Compound, Space group, Functional, Energy of mixing from Li2SiS3 and Li2SnS3 in the Cc structure [meV/atom]
Li4SnSiS6, "P1, No. 1", DFT (PBEsol), 2.039